Computed values

Crystal  Case  Method  Remark  Result
InGaZnO4 in the amorphous phase  O atom (neighbours Ga at 1.89 Å (which has 4 O), Zn at 1.99 Å (4 O), Zn at 2.12 Å (4 O), In at 2.25 Å (4 O); 5.79 Å from the defect) at an O vacancy holding one H (charge 0; as H on metal; the missing O was bonded to 2 In and 1 Ga; nearest metals Ga at 2.1 Å, Ga at 2.3 Å, In at 2.5 Å, In at 2.7 Å and In at 3.4 Å)  DFT-r2SCAN  a learned potential made the glass; it may ionize in a larger cell; this form is never the stable one in HSE06  s contribution to the local spin moment in the PAW sphere 0.016 electrons; p component of the local spin magnetization in the PAW sphere 0.054 electrons
amorphous In-Zn-O with In:Zn = 1:5  Zn atom (neighbours O at 1.97, 1.99 and 2.01 Å; H at 1.67 Å; nearest metal Zn at 3.00 Å; 1.67 Å from the defect) at interstitial H (charge 0; as H on metal; nearest metals Zn at 1.7 Å, Zn at 1.7 Å, In at 2.8 Å, Zn at 3.0 Å and In at 3.0 Å)  HSE06 on r2SCAN geometries  a learned potential made the glass; the structure isn't a minimum in HSE06; this form is never the stable one in HSE06  s contribution to the local spin moment in the PAW sphere -0.009 electrons; p component of the local spin magnetization in the PAW sphere 0.011 electrons; d component of the site-projected spin magnetisation (PAW sphere) 0.032 electrons